DFT results

crystal  case  method  remark  net Bader charge on the adsorbate [e]  work function change on adsorption [eV]  highest harmonic wavenumber of the adsorbate [cm-1]
CH₃CHI on Ru(0001) with 2.9 preadsorbed CH₂CHCH₂ per nm²  1.02 nm² cell  rev-vdW-DF2  an adsorbed state may be short-lived  -0.29  -0.14  3013
CCHCHCHCHC on the (111) surface of iridium precovered with 3.9 nitrogen atoms per nm²  1.03 nm² cell  rev-vdW-DF2  the layer rearranges into a higher form than its reference, and a lower one may exist  -0.60  -0.95  3048